DFT results

Compound	Space group	System	Functional	Remark	Result
monoclinic HfO2	P21/c	As on Hf's site, charge +1, no free-carrier scattering, 1e20 defects/cm³	PBEsol (partly with r2SCAN force constants) + T-matrix and Boltzmann transport	the same calculation in r2SCAN missed its lab check on dopants that give free carriers; the host's anharmonic force constants fit less well than usual	average phonon-defect relaxation rate 1/τ at 1.5 THz, mass mismatch only 0.39 ns⁻¹; average phonon-defect relaxation rate 1/τ at 2 THz, mass mismatch only 1.3 ns⁻¹; average phonon-defect relaxation rate 1/τ at 3 THz, mass mismatch only 7.9 ns⁻¹; average phonon-defect relaxation rate 1/τ at 4 THz, mass mismatch only 30 ns⁻¹; average phonon-defect relaxation rate 1/τ at 6 THz, mass mismatch only 45 ns⁻¹; average phonon-defect relaxation rate 1/τ at 8 THz, mass mismatch only 50 ns⁻¹
a 2-atom Ir cluster on hydroxylated α-Al2O3(0001), with 15.3 bridging OH per nm²	-	lowest form found, unreacted with the surface	HSE06+D3(BJ)//r2SCAN+rVV10	the same calculation in r2SCAN+rVV10 missed its lab check; the intact adatom is only metastable	energy released per atom when isolated adatoms aggregate into the cluster (positive if exothermic) 1.39 eV; E_detach (one atom to an isolated adatom) 2.78 eV
glassy Ga2O3	-	O atom (bonded to 4 Ga; to 3 Ga without the defect; 3.77 Å from the defect) at interstitial H (charge -1; as H on metal; nearest metals Ga at 1.6 Å, Ga at 1.8 Å, Ga at 2.8 Å, Ga at 2.9 Å and Ga at 3.0 Å)	HSE06 on r2SCAN geometries	such values missed their lab check; a learned potential made the glass; usually not the lowest form at this charge	C_Q(¹⁷O) -1.73 MHz
otherwise H-terminated Si(110)	-	reaction SnH3* + H* → SnH2* + H2(g) (elimination from an adsorbed fragment; the group's H leaves with the other site's H) at two bonded surface atoms (Si-SnH3 and Si-H), simulation cell of area 1.25 nm²	r2SCAN+rVV10	the path's product lies well above the lowest	ZPVE correction to the reaction energy to the separated products -0.14 eV
the aqueous cleavage of the Si-N bond of Si(CH3)(NH2)2-NHSiH3 (a cluster model of SiCN) by two HF	-	3 further explicit waters, etchant at 1 mol/L, its parts already together, associative path	ωB97M-V/C-PCM//B3LYP-D4	this method missed its lab check; in ωB97M-V/SMD it lies below a neighboring minimum, so is no barrier from that side	Gibbs free energy change at 25 °C from the separated reactants to transition state 1 (Si-F bond-forming step) 16.1 kJ/mol; ΔG(separated reactants → TS2) at 25 °C with 2 H transfers in TS2 -33.7 kJ/mol
initially bare NiSi(010), in the setting Pnma, whose b is the shortest axis, after adsorbing 14.2 Br per nm²	-	removal of one surface atom as NiBr2(g), 1.13 nm² cell	RPBE//r2SCAN+rVV10	not checked against measurements; a rebuilt layer, which a real surface needn't reach; an upper bound; may include the layer's own relaxation; the starting surface has a lower form	lowest-energy removal cost among the sites examined, any ligands taken off the surface 1.75 eV
short-circuited Ir(111)/Hf0.5Zr0.5O2(111)/Ir(111) capacitor with the film in the ferroelectric Pca2_1 phase	-	6 cation planes thick, ordered alloy, fcc Ir strained to fit the film, abrupt single-domain model, polarization counted from cubic fluorite, with 1 O added for each outermost cation at its top interface, polarized toward the top interface, planes counted from the interface that the polarization points away from	r2SCAN+rVV10	not checked against measurements	LDOS at EF (cation plane 1) 0.042 per eV per cation; LDOS at EF (cation plane 2) 0.0024 per eV per cation; LDOS at EF (cation plane 3) 0.00014 per eV per cation; LDOS at EF (cation plane 4) 0.00015 per eV per cation; LDOS at EF (cation plane 5) 0.0025 per eV per cation; LDOS at EF (cation plane 6) 0.049 per eV per cation
amorphous oxide with a metal composition of In:Ga:Zn = 3:2:1	-	Ga atom (bonded to 5 O at 1.88 to 2.11 Å), pristine structure from quench run 3	HSE06 on r2SCAN geometries	such values missed their lab check; a learned potential made the glass	C_Q(⁷¹Ga) 5.0 MHz
unpassivated Si0.5Ge0.5(100), p(2×2) buckled-dimer reconstruction	-	etch step CHF3(g) → CHF2 (on 1 Ge) + F (on 1 Si) (CHF3 breaking its C-F bond), in-plane cell area of 1.22 nm²	rev-vdW-DF2//r2SCAN+rVV10	not checked against measurements; one random arrangement of the alloy	ΔE‡ relative to the adsorbed reactants 0.63 eV; ETS (relative to separated reactants) 0.41 eV; energy barrier for the reverse reaction 2.32 eV; overall activation barrier ΔE‡ (largest uphill difference between any state and a subsequent one) 0.63 eV
monoclinic ZrO2	P21/c	N on O's site next to Si on Zr's site, charge +2, spin 1/2, on the O site with 3 Zr at a mean 2.09 Å, about C1 symmetry, nucleus: O with 3 Zr at 2.05 to 2.15 Å, 2.69 Å from the atom with the most spin	DD-PBE0 on HSE06 geometries	-	¹⁷O Fermi contact term -2.89 MHz; ¹⁷O dipolar hyperfine coupling T (A∥ = a_iso + 2T) -2.04 MHz; site spin magnetisation (Voronoi-cell integration) 0.011 electrons
hexagonal 4H-SiC(0001) with one OH per top-layer Si	-	ordered monolayer of the silanetriol C11H26O4Si (O-H* + R-Si(OH)3 → O-Si(OH)2R* + H2O, R = 11-hydroxyundecyl)	optB88-vdW on rev-vdW-DF2 geometries	this kind of calculation missed its lab check; on the hexagonally stacked one of this polytype's two terraces; the silanes aren't cross-linked	surface coverage that minimizes the energy per molecule (out of 3.49, 4.07 and 4.88) 4.07 molecules/nm²
pristine AlN (10-10) facet	-	N atom (in C2H6N; bonded to 2 C, and to 2 Al of the surface) of reacted Ta(NMe2)5 (split into C8H24N4Ta (on Al and N) and C2H6N (on Al)), at a coverage of 0.59/nm²	r2SCAN+rVV10	other products may be lower	N–C bond length 1.47 Å; closest N–Al contact distance to the surface 2.04 Å; d_max(N–Al) to the surface 2.20 Å; height z (z = 0 at the top heavy atom of the adsorbate-free surface) 1.6 Å